DFT results

According to r2SCAN on HSE06 geometries, C at the O position complexed with Cl at the O position (CO–ClO) in monoclinic ZrO₂ in P2₁/c (charge 0, spin 1/2, on the O site with 4 Zr at a mean 2.21 Å and the O site with 3 Zr at a mean 2.09 Å, about C1 symmetry, nucleus: Zr with 6 O at 2.03 to 2.22 Å and 1 Cl at 2.44 Å, 4.71 Å from the atom with the most spin) (remark: this charge is never the stable one; the isotropic part lacks core polarization; in a test radical the isotropic part was over 25% off the all-electron value) has a Zr-91 spin-dipolar hyperfine constant A_dip (A∥ = A_iso + 2A_dip) of -2.48 MHz.

At the DD-PBE0 on HSE06 geometries level, La at the Hf position complexed with Ti at the Hf position (LaHf–TiHf) in ordered Hf₀.₅Zr₀.₅O₂ in Pc (polar orthorhombic phase, Hf and Zr in alternate (001) planes, charge 0, spin 1/2, about C1 symmetry, nucleus: Zr with 7 O at 2.03 to 2.29 Å, 2.26 Å from the atom with the most spin) (remark: hardly checked against measurements for such a metal; a lower, rearranged state exists; the isotropic part lacks core polarization) shows a Zr-91 spin-dipolar hyperfine constant A_dip (A∥ = A_iso + 2A_dip) of -0.41 MHz.